When a single Sn adatom on the Ru(10-10) surface is calculated with PBEsol (remark: the same calculation in r2SCAN+rVV10 missed its lab check on barriers), the minimum activation energy for surface diffusion by hopping is 0.248 eV and the hopping diffusion barrier along the second easiest direction is 1.158 eV.

When one adsorbed Pt atom on a (111)-oriented Cu substrate compressed by 1.5% along both in-plane directions is calculated with r²SCAN+rVV10 (remark: not checked against measurements), the minimum activation energy for surface diffusion by hopping is 0.042 eV.

When one W atom adsorbed on two Nb monolayers grown pseudomorphically on Mo(110) is calculated with RPBE (remark: not checked against measurements; the added element's arrangement is assumed), the minimum activation energy for surface diffusion by hopping is 0.379 eV.

When one adsorbed Mn atom on a (111)-oriented Ag substrate compressed by 1.5% along both in-plane directions is calculated with r²SCAN+rVV10 (remark: not checked against measurements), the minimum activation energy for surface diffusion by hopping is 0.044 eV.